Formula; Symmetry; Theory; Formation energy [eV per atom]
ScCu2; I4/mmm, tetragonal; r2SCAN; -0.2